DFT results

We ran r2SCAN meta-GGA on Nb<sub>3</sub>N<sub>4</sub> (Pbcn) and found that its density is 6.88 g/cm³, its ΔE vs. competing phases is 60 meV per atom, its E<sub>coh</sub> per atom is 6.65 eV atom⁻¹ and its Fermi-level density of states is 0.44 per eV per atom.